Crystal & Theory & Remark & Result \\
\hline
WSe2/Mo0.25W0.75Te2 van der Waals heterostructure & HSE06 with r2SCAN's spin-orbit shift & - & calculated energy gap of Mo0.25W0.75Te2 1.22 eV; calculated energy gap of WSe2 1.72 eV \\
a-BScO3/GaN & r2SCAN meta-GGA & a learned potential made the glass & ρ (insulator) 2.60 g/cc; high-frequency dielectric constant of the insulator 2.93 \\
Fm-3m SrF2(110) on I4/mmm Ba2SnO4(001), fit 2 & r2SCAN+rVV10 with HSE06 band edges & - & ΔEv (SrF2 relative to Ba2SnO4) -3.27 eV; ΔEc (SrF2 relative to Ba2SnO4) 1.37 eV \\
Amm2 KNbO3 (010)/R3m BaTiO3 (11-20) & r2SCAN+rVV10 & - & ideal work of separation 2.62 J m⁻²; minimum interfacial distance 2.10 angstrom; interface dipole barrier 0.396 eV \\